Crystal & Symmetry & System & Functional & Energy relative to the unstrained cell [meV/atom] & Uniaxial stress, positive in tension [GPa] \\
\hline
N₅Nb₂Ti₃ & I4/mmm, no. 139 & +2% [100] uniaxial strain & PET-OMat-S (machine-learned potential) & 3.941 & 6.088 \\
CdCu₂Te₄Ti & I4̄2m, no. 121 & +1% [110] uniaxial strain & PBE & 0.349 & 0.397 \\